* half-Heusler YbNiBi: r2SCAN+rVV10 density 11.08 g/cm³, energy above competing phases 68 meV/atom, cohesive energy 3.79 eV/atom, states at Fermi level 2.36 per eV per atom
* Co3GaPb2 in P6/mmm: DFT (r2SCAN) density 9.97 g/cm³, energy above competing phases 321 meV/atom, cohesive energy 3.50 eV/atom, states at Fermi level 0.59 per eV per atom
* Na12Cd7In in R-3: r2SCAN+rVV10 density 3.55 g/cm³, energy above competing phases 38 meV/atom, cohesive energy 1.33 eV/atom, states at Fermi level 0.38 per eV per atom
* WO2F2 in Pmc21: r2SCAN+rVV10 density 4.39 g/cm³, energy above competing phases 60 meV/atom, cohesive energy 5.75 eV/atom